## amorphous SiO2 surface bearing 4.1 OH groups per nm², reaction O-H* + RuCp2 → O-Ru(C5H5)* + CpH (RuCp2 = bis(cyclopentadienyl)ruthenium) at a full inhibitor layer of acetic acid (bound by AcOH + OH* → C2H3O2* + H2O; 3.4 per nm²), supercell area of 1.45 nm²
ωB97M-V//r2SCAN+rVV10 results
remark: not checked against measurements; an unconfirmed saddle; one patch of a glass that a learned potential made; the slab has a lower form
transition-state energy relative to the separated reactants: 2.78 eV
activation energy from the adsorbed state: 3.53 eV
change in transition-state energy due to the inhibitor (inhibited − uninhibited, most favorable site on each): 1.97 eV

## bare ruthenium(0001), reaction Ru(EtCp)2 → C14H17Ru* + H* (by C-H scission; Ru(EtCp)2 = bis(ethylcyclopentadienyl)ruthenium) at a full inhibitor layer of hexamethyldisilazane (bound by SiMe3(NHSiMe3) → Si2C6H18N* + ½ H2; 1.9 per nm²), less one molecule per cell,, supercell area of 1.57 nm²
r2SCAN+rVV10 results
remark: not checked against measurements; a higher saddle may lie on the way; other bonds change too
transition-state energy relative to the separated reactants: -1.18 eV
change in transition-state energy due to the inhibitor (inhibited − uninhibited, most favorable site on each): 1.12 eV